DFT results

1. SO2 on bare C54-phase TiSi2(001), adsorbed without dissociation, 0.64/nm²: optB88-vdW (remark: the thin slab distorts; the surface is metastable, as it has a lower form; at best metastable, as a reacted form is lower in r2SCAN+rVV10) shortest bond length between an O atom of the adsorbate and an Ti atom of the surface 2.04 Å
2. AlMe2(OiPr) adsorbed on bare Ti(0001), adsorbed without dissociation, 0.84/nm²: vdW-DF2 (remark: at best metastable, as a reacted form is lower in r2SCAN+rVV10) shortest bond length between an O atom of the adsorbate and an Ti atom of the surface 2.00 Å
3. tBuCOOH adsorbed on bare TiN(100), coverage 0.86 per nm², intact: rev-vdW-DF2 (remark: at best metastable, as a reacted form is lower in r2SCAN+rVV10) shortest bond length between an O atom of the adsorbate and an Ti atom of the surface 2.00 Å
4. Mo(CO)6 adsorbed on bare anatase TiO2(101), coverage 0.86 per nm², intact: r2SCAN+rVV10 shortest bond length between an O atom of the adsorbate and an Ti atom of the surface 2.58 Å, largest change in molybdenum-carbon bond length on adsorption -0.026 Å